Simulation summary

Q: What does B3LYP-D4/C-PCM give for the aqueous cleavage of the Ge-O bond of GeH2(GeH3)-OH (a cluster model of germanium) by water (+3 explicit H2O, pure H2O, associative) (remark: this method missed its lab check)?
A: The free-energy increase ΔG at 25 °C between the two states identified by ωB97M-V as setting the barrier is 92.9 kJ mol⁻¹.

Q: What does B3LYP-D4/C-PCM give for the aqueous reaction of HF2⁻ with [Ga(OH)3-OSi(OH)3]⁻ (a cluster representing a silicate of Ga) that breaks the Ga–O bond (plus 3 explicit H2O, etchant conc. 1 M, route beginning with attachment of the incoming group to the metal) (remark: this method missed its lab check; continuum solvation is poor at so high a charge; the metal has fewer neighbors than in many solids, so may react far more easily than its film; the metal may hold too few waters; ωB97M-V's barriers on metals are below measured ones; forms with a further bridge, which can be much lower, were left out)?
A: The free-energy increase ΔG at 25 °C between the two states identified by ωB97M-V as setting the barrier is 40.9 kJ mol⁻¹.

Q: What does B3LYP-D4/C-PCM give for H2O2-induced Ge-O bond rupture in Ge(OH)F2-OSiH3 in water, without breaking the O-O bond of H2O2, a cluster model of SiGe's oxide (plus 3 explicit H2O, etchant conc. 1 M, proceeding associatively) (remark: this method missed its lab check; another of the molecules may react from a side branch more easily)?
A: The free-energy increase ΔG at 25 °C between the two states identified by ωB97M-V as setting the barrier is 36.6 kJ mol⁻¹.

Task: estimate the B3LYP-D4/C-PCM result for aqueous Ge–Si hydrolysis (cluster: Ge(OH)3-SiH3, model for: SiGe, reagent: H2O, assisting species: NH3) (plus 3 explicit H2O, etchant conc. 1 M, proceeding associatively) (remark: this method missed its lab check; ωB97M-V's barriers for Ge and SiGe are far above those from measured etch rates).
Answer: free-energy increase ΔG at 25 °C between the two states identified by ωB97M-V as setting the barrier 135.5 kJ mol⁻¹